First-principles data

formula; space group; functional; remark; top optical phonon [cm⁻¹]
FeAs4; C2/c, #15; PET-OMat-S (machine-learned potential); without LO-TO splitting; 290
FeCuOSe; P3m1, #156; PET-OMat-S (machine-learned potential); "not the ground state; without LO-TO splitting"; 380
AlCoMnSi; F-43m, #216; MACE-MPA-0 (machine-learned potential); without LO-TO splitting; 331
RuCoSi2; P21; PET-OMat-S (machine-learned potential); without LO-TO splitting; 443
Sn2GeSe6; P-31m; SevenNet-0+D3(BJ) (machine-learned potential); without LO-TO splitting; 207
K4SeTe; R-3m; MACE-MPA-0 (machine-learned potential); without LO-TO splitting; 125
AlNiRuTi; P4mm, #99; PET-OMat-S (machine-learned potential); without LO-TO splitting; 390
Pt2FeMo; P4/mmm, #123; DFT-PBEsol; without LO-TO splitting; 259
AlAu2Mg; P63/mmc, #194; DFT-PBE; without LO-TO splitting; 270
Al5Ni2PtRu2; P4/mmm, #123; DFT-PBEsol; without LO-TO splitting; 383
AgCo; P-6m2, #187; DFT-PBEsol; without LO-TO splitting; 229
scandium orthotantalate; I41md, #109; MACE-MPA-0 (machine-learned potential); without LO-TO splitting; 801